Simulation summary

slab model of the monoclinic Hf₀.₅Zr₀.₅O₂ (010) surface (P21/c, free-standing, 4 cation layers), alternating Hf/Zr atomic layers, clean surfaces | LDA on r2SCAN+rVV10 geometries (remark: not checked against measurements; the film left that phase as it relaxed, and what it became depends on the search) | surface excess energy per unit area relative to the parent crystal, averaged over both sides: 1.473 J m-2 | total energy relative to the bulk m-phase (P21/c): 610.4 meV per cation | magnitude of the vacuum-level offset between the two faces: 0.00 eV
supported Co_2 cluster on θ-TaN(0001) terminated by a complete NH layer at the next N positions, no reaction with the surface | PBEsol (remark: the same calculation in r2SCAN+rVV10 missed its lab check; rests on an intact structure that is metastable against reacting with the surface; an idealized termination) | energy of the heaped or upright form less the flat-lying form: -0.57 eV